We ran PBEsol on BAs (F-43m) (in biaxial tension in (110), equal strains in the plane, free along its normal) (remark: not checked against measurements) and found that its biaxial σ_ideal (true stress, first peak) is 27.5 GPa and its in-plane equibiaxial strain ΔL/L_0 at the stress peak is 16 %.
When GeTe (R3m) (polar rhombohedral structure, in biaxial tension in (0001), equal strains in the plane, free along its normal) is calculated with HSE06 on r2SCAN geometries (remark: not checked against measurements; a rough estimate, from a coarse k-mesh; in r2SCAN an instability sets in before the peak), the ideal biaxial strength estimated at the r2SCAN peak strain is 7.77 GPa.